DFT results

O3* on Ir(111) at an acac precoverage of 1.9 nm⁻² (1.61 nm² cell, acac: acetylacetonate) was studied in optB88-vdW//rev-vdW-DF2 (remark: the same calculation in rev-vdW-DF2 missed its lab check on clean surfaces; an adsorbed state may be short-lived; it may split as it lands), where its adsorption energy (negative if bound) equals -2.98 eV.